## thermal ALD of Pt on Pt(111) from PtF6, then Al(CH3)3, doses: 10 Pa for 2 s then 100 Pa for 10 s, with 5 s purges
a mean-field microkinetic model on optB88-vdW//rev-vdW-DF2 (worse than guessing on published processes) results
remark: this model missed its lab check; saturation is unsure, as dense layers rebuild the surface; no growth of Pt, with solid C favoured; that may be false, as this functional puts deposition too far uphill
net per-cycle Pt growth at 100 °C: 0.00 atoms/nm²
net per-cycle Pt growth at 200 °C: 0.00 atoms/nm²
net per-cycle Pt growth at 300 °C: 0.00 atoms/nm²
net per-cycle Pt growth at 400 °C: 0.00 atoms/nm²